First-principles data

At the r2SCAN level, orthorhombic Mg2OSe in Pmmn, no. 59 (remark: without LO-TO splitting) shows a top optical phonon of 553 cm⁻¹.

According to HSE06 + spin-orbit coupling, negative charge carriers (e⁻) in trigonal Ba3SSe2 in P-3m1, no. 164 has a Seebeck coefficient at 600 K (doping 1e+18 per cm³) of -586 μV/K, a Seebeck coefficient at 600 K (doping 1e+19 per cm³) of -389 μV/K, a Seebeck coefficient at 600 K (doping 1e+20 per cm³) of -199 μV/K and a Seebeck coefficient at 600 K (doping 1e+21 per cm³) of -62 μV/K.

According to r2SCAN, tetragonal Cs3H5Mg in I4/mcm, no. 140 has a mean electronic permittivity of 2.90, a mean static permittivity of 8.7, a mean polar phonon of 63 meV and a mean phonon of 52 meV.

At the r2SCAN level, YScSi2O7 in C2 (remark: signs depend on the cell's orientation) shows a Pockels coefficient (r32) of 0.98 pm/V, a Pockels coefficient (r41) of -0.98 pm/V, a Pockels coefficient (r43) of 0.79 pm/V, a Pockels coefficient (r52) of -0.70 pm/V, a Pockels coefficient (r63) of -0.61 pm/V and a Pockels coefficient (r61) of -0.59 pm/V.

According to r2SCAN, Dy2SnS5 in Pbam (at 300 K) has a lattice thermal conductivity of 3.6 W/(m K), an isotopically pure lattice thermal conductivity of 3.6 W/(m K), a lattice thermal conductivity in 100 nm grains of 2.4 W/(m K), a lattice thermal diffusivity of 2.0 mm²/s, an isochoric heat capacity of 1.83 MJ/(m³ K) and a heat capacity weighted anharmonic linewidth percent of frequency of 1.9.

According to r2SCAN, Zr3Pt4Sb4 in I-42m (at 600 K) has a frequency below which heat is carried (50%) of 42 cm-1 and a frequency below which heat is carried (90%) of 90 cm-1.

According to HSE06 + spin-orbit coupling, electrons in ScZrTaO6 in P42nm has a Seebeck coefficient at 300 K (doping 1e+18 per cm³) of -684 μV/K, a Seebeck coefficient at 300 K (doping 1e+19 per cm³) of -486 μV/K, a Seebeck coefficient at 300 K (doping 1e+20 per cm³) of -291 μV/K and a Seebeck coefficient at 300 K (doping 1e+21 per cm³) of -117 μV/K.

According to r2SCAN and HSE06, β-B4CuO7 has a strongest infrared line of 923 cm-1, a strongest infrared line's intensity of 2078 km/mol, a total infrared intensity of 11748 km/mol and a highest polar longitudinal frequency of 1326 cm-1.

According to r2SCAN + spin-orbit coupling, negative charge carriers (e⁻) in monoclinic GeNiS3 in C2/m, no. 12 (remark: The undoped crystal's own electrons and holes change the coefficient by 10 μV/K or more up to 10¹⁸ per cm³ at 900 K, and the second set's often at heavier doping and lower temperature too. Those values hang on the gap, and on giving electrons and holes the same relaxation time. r2SCAN usually makes a gap too narrow) has a highest power factor over relaxation time (with a coefficient of at least 100 microvolt per K, 300 K) of 9.6 ×10¹⁰ W/(m K² s).

At the r2SCAN level, BaZn2(BO3)2 in P212121 shows a rms displacement along one axis at 298 K (Ba) of 0.109 Å, a rms displacement along one axis at 298 K (Zn) of 0.100 Å, a rms displacement along one axis at 298 K (B) of 0.095 Å and a rms displacement along one axis at 298 K (O) of 0.120 Å.

According to r2SCAN+rVV10, tetragonal CdIn2Se4 in P-42m, no. 111 (absolute temperature 600 K) has a frequency below which heat is carried in 100 nm grains (50%) of 37 cm-1 and a frequency below which heat is carried in 100 nm grains (90%) of 74 cm-1.

At the r2SCAN level, hexagonal CuHoIn in P-62m, no. 189 shows a vibrational free energy (50 K) of 21 meV/atom, a vibrational free energy (100 K) of 15 meV/atom, a vibrational free energy (200 K) of -11 meV/atom, a vibrational free energy (298 K) of -49 meV/atom, a vibrational free energy (600 K) of -208 meV/atom and a vibrational free energy (1000 K) of -480 meV/atom.

At the r2SCAN level, triclinic BiNbO6Ti in P1, no. 1 shows a refractive indices for light polarised (at θ = 67° from z and φ = −51° from x) of 2.284, a refractive indices for light polarised (at θ = 26° from z and φ = 97° from x) of 2.341 and a refractive indices for light polarised (at θ = 78° from z and φ = −146° from x) of 2.398.

According to r2SCAN, hexagonal Ba2FLa3O12Si3 in P63/m, no. 176 (absolute temperature 300 K) has a lattice thermal conductivity within one 100 nm grain (a) of 1.7 W/(m K), a lattice thermal conductivity within one 100 nm grain (b) of 1.7 W/(m K) and a lattice thermal conductivity within one 100 nm grain (c) of 1.9 W/(m K).

According to r2SCAN+rVV10, hexagonal SSeW in P-6m2, no. 187 (absolute temperature 300 K) has a median free path (heat carriers) of 280 nm, a median speed (heat carriers) of 2.7 km/s and a median lifetime (heat carriers) of 65 ps.

At the HSE06 + spin-orbit coupling level, negative charge carriers (e⁻) in monoclinic S2Se2SiSr2 in P21/m, no. 11 shows a Seebeck coefficient at 900 K (doping 1e+18 per cm³) of -634 μV/K, a Seebeck coefficient at 900 K (doping 1e+19 per cm³) of -436 μV/K, a Seebeck coefficient at 900 K (doping 1e+20 per cm³) of -246 μV/K and a Seebeck coefficient at 900 K (doping 1e+21 per cm³) of -101 μV/K.

According to HSE06 + spin-orbit coupling, hole carriers in hexagonal As4BrKO6 in P6/mmm, no. 191 has a highest power factor over relaxation time (300 K) of 16 ×10¹⁰ W/(m K² s), a highest power factor over relaxation time (600 K) of 32 ×10¹⁰ W/(m K² s) and a highest power factor over relaxation time (900 K) of 39 ×10¹⁰ W/(m K² s).

According to r2SCAN, cubic Na3O3Sb in I-43m, no. 217 has a hole Frohlich coupling of 6.98 and a mean longitudinal polar phonon of 53 meV.

At the r2SCAN level, K2Sn2Si2O7 in P-3m1 (at 300 K) shows a median speed (heat carriers along the worst direction) of 2.1 km/s and a median lifetime (heat carriers along the worst direction) of 8.5 ps.

At the r2SCAN+U and HSE06 level, monoclinic CrF6GaIn in C2, no. 5 (remark: signs depend on the cell's orientation) shows a piezoelectric strain coefficient (d14) of -2.0 pC/N, a piezoelectric strain coefficient (d16) of 7.4 pC/N, a piezoelectric strain coefficient (d21) of 3.1 pC/N, a piezoelectric strain coefficient (d22) of -0.3 pC/N, a piezoelectric strain coefficient (d23) of 5.5 pC/N and a piezoelectric strain coefficient (d25) of 2.8 pC/N.

According to HSE06 + spin-orbit coupling, electrons in MgGeN2 in I-42d has a Seebeck coefficient at 900 K (doping 1e+18 per cm³) of -463 μV/K, a Seebeck coefficient at 900 K (doping 1e+19 per cm³) of -269 μV/K and a Seebeck coefficient at 900 K (doping 1e+20 per cm³) of -106 μV/K.

According to r2SCAN + spin-orbit coupling, negative charge carriers (e⁻) in triclinic Li2Mo2O10U in P-1, no. 2 (remark: The electrons are so heavy that they may hop rather than move in bands, which the calculation assumes) has a highest power factor over relaxation time (300 K) of 1.1 ×10¹⁰ W/(m K² s), a highest power factor over relaxation time (600 K) of 0.81 ×10¹⁰ W/(m K² s) and a highest power factor over relaxation time (900 K) of 0.78 ×10¹⁰ W/(m K² s).

At the r2SCAN+rVV10 level, orthorhombic Cs2Se4W in Pnma, no. 62 (remark: without LO-TO splitting) shows a top optical phonon of 328 cm⁻¹.

According to r2SCAN, rhombohedral F6GaLiRb2 in R-3m, no. 166 has a static permittivity of 7.

At the r2SCAN level, the Ba 3d core level of BaZr4(PO4)6 in R-3 (reference: barium, in space group 229) shows a binding energy from the valence band top of 778.64 eV, a binding energy shift of -1.86 eV, an initial state part of the shift of -4.38 eV and a screening part of the shift of 2.51 eV.

According to r2SCAN, orthorhombic O5P2 in Fdd2, no. 43 has a static permittivity of 5.

At the r2SCAN+U and HSE06 level, rhombohedral Cr2MnNiO6 in R3, no. 146 shows an elastic constant (C15) of -0.2 GPa.

At the r2SCAN+U level, marokite (CaMn2O4) shows a highest phonon frequency of 743 cm-1, a highest longitudinal phonon frequency at gamma of 739 cm-1, a mean phonon frequency of 356 cm-1, a Debye temperature of the mean phonon frequency of 682 K, a widest phonon gap of 0 cm-1 and a zero point energy of 66.1 meV/atom.

According to r2SCAN+rVV10 and r2SCAN, triclinic AsIn3Se4Zn in P1, no. 1 (remark: signs depend on the cell's orientation) has a piezoelectric strain coefficient (d21) of 0.0 pC/N, a piezoelectric strain coefficient (d22) of 0.4 pC/N, a piezoelectric strain coefficient (d23) of 0.5 pC/N, a piezoelectric strain coefficient (d24) of 0.5 pC/N, a piezoelectric strain coefficient (d25) of 3.6 pC/N and a piezoelectric strain coefficient (d26) of 3.9 pC/N.

According to r2SCAN and HSE06, rhombohedral InIrMg2O6 in R3, no. 146 (remark: signs depend on the cell's orientation) has a piezoelectric strain coefficient (d11) of -2.3 pC/N, a piezoelectric strain coefficient (d14) of 0.0 pC/N, a piezoelectric strain coefficient (d15) of 3.0 pC/N, a piezoelectric strain coefficient (d22) of 1.2 pC/N, a piezoelectric strain coefficient (d31) of -0.6 pC/N and a piezoelectric strain coefficient (d33) of 0.0 pC/N.

According to r2SCAN+rVV10, rhombohedral GeP3 in R-3m, no. 166 has a rms displacement along one axis at 0 K (Ge) of 0.043 Å and a rms displacement along one axis at 0 K (P) of 0.050 Å.

At the r2SCAN + spin-orbit coupling level, negative charge carriers (e⁻) in tetragonal O3SrTi in P4mm, no. 99 shows a highest power factor over relaxation time (300 K) of 21 ×10¹⁰ W/(m K² s), a highest power factor over relaxation time (600 K) of 60 ×10¹⁰ W/(m K² s) and a highest power factor over relaxation time (900 K) of 96 ×10¹⁰ W/(m K² s).